Compound, Case, Theory, Remark, Energy per atom relative to the bulk metal [eV], Binding energy per atom against free atoms (positive if bound) [eV], Energy to split into adsorbed clusters of 2 and 2 atoms [eV]
"Pd_4 supported on CH3-passivated Si(111), every top-layer Si atom capped by a single CH3", "lowest-energy isomer identified, without surface reaction", GGA-PBEsol, the same calculation in r2SCAN+rVV10 missed its lab check; a much lower form may have been missed; rests on an intact structure that is metastable against reacting with the surface; a cluster reacted with the surface in this method; the flat form isn't level, 2.20, 2.25, 0.51